Simulation summary

formula; symmetry; case; theory; result
bare W(110); -; "surface W atom (bonded to 10 W, and to N of the adsorbate; 0.1 Å above the adsorbate-free surface's top heavy atom) beside intact adsorbed BuNH2, coverage 0.88 per nm²"; r2SCAN on r2SCAN+rVV10 geometries; "ground-state Bader charge of W 0.24 e; final-state Bader charge of W, including the core-hole charge -0.34 e"
TaN; P-62m; W migration by the vacancy mechanism, on Ta's site, paired with a vacancy of Ta; r2SCAN; "q_Bader(W) at the transition state 1.57 e; magnetic moment of W at the transition state 0 Bohr magnetons; relaxation volume at the saddle point -2.2 Å^3; minimum W-N distance at the transition state 2.13 angstrom"